Simulation summary

crystal & space group & system & theory & spacing of the Ge-Ge neighbours stretched most by the load at 12.5% strain in tension [Å] & spacing of the Ge-Ge neighbours stretched most by the load at 15% strain in tension [Å] & spacing of the Ge-Ge neighbours stretched most by the load at 17.5% strain in tension [Å] & spacing of the Ge-Ge neighbours stretched most by the load at 20% strain in tension [Å] & spacing of the Ge-Ge neighbours stretched most by the load at 22.5% strain in tension [Å] & spacing of the Ge-Ge neighbours stretched most by the load at 25% strain in tension [Å] \\
\hline
Ge & Fd-3m & under a constant hydrostatic pressure of 8 GPa, in tension along [111], other stresses relaxed, stress and strain counted from the hydrostatic state & r2SCAN & 2.588 & 2.637 & 2.685 & 2.734 & 2.786 & 2.833 \\